Simulation summary

When a Si(001) substrate with a SiO2 interfacial layer (IL) under HfO2 (interface 4, the lower (001) face of Si against SiO2) is calculated with HSE06 hybrid DFT (remark: one small model of the interface; this method missed its lab check), the valence-band offset between Si and amorphous SiO2, positive when the Si VBM is higher is 3.77 eV and the conduction band offset, E_C(a-SiO2) − E_C(Si) is 2.57 eV. When 1L-MoS2 on polar 1L-Ga2S3 (α-In2Se3 type) (30°-twisted 2×2-on-√3×√3 heterostructure, misfit strain in the polar layer, its octahedral side in contact, its dipole directed away from MoS2) is calculated with optB86b-vdW (remark: not checked against measurements), the VBM energy difference ΔE_VBM (MoS2 minus polar layer) is 0.900 eV and the valence band maximum of MoS2 relative to the vacuum level below the polar layer is -4.713 eV. We ran r2SCAN meta-GGA on a stack of SiO2 on 4H-SiC(11-20) (heterointerface 1) (remark: one small model of the interface; the same calculation in HSE06 missed its lab check) and found that its valence band offset (VBM of 4H-SiC less that of amorphous SiO2) is 2.00 eV and its conduction band offset (CBM of amorphous SiO2 less that of 4H-SiC) is 1.76 eV. When a SiO2 layer on a Si(001) substrate (heterointerface 2) is calculated with HISS (remark: one small model of the interface; the same calculation in HSE06 missed its lab check), the valence-band offset between Si and amorphous SiO2, positive when the Si VBM is higher is 4.38 eV and the conduction band offset, E_C(a-SiO2) − E_C(Si) is 2.76 eV. We ran HSE06 hybrid DFT on a stack of Al2O3/SiO2 on Si(001) (interface 2, the first interface of SiO2 with Al2O3) (remark: one small model of the interface; this method missed its lab check) and found that its valence band offset, E_V(a-SiO2) − E_V(a-Al2O3) is -0.44 eV and its E_CBM(a-Al2O3) − E_CBM(a-SiO2) is -1.59 eV. We ran HSE06 hybrid DFT on a stack of pseudomorphic GaP on Si(001) (heterointerface 1) (remark: this method missed its lab check) and found that its valence band offset (VBM of Si less that of GaP) is 0.76 eV. We ran r2SCAN meta-GGA on a stack of GeO2 on Ge(001) (model 2) (interface 2) (remark: one small model of the interface; the same calculation in HSE06 missed its lab check) and found that its valence-band offset between Ge and amorphous GeO2, positive when the Ge VBM is higher is 2.66 eV and its conduction band offset, E_C(a-GeO2) − E_C(Ge) is 1.02 eV.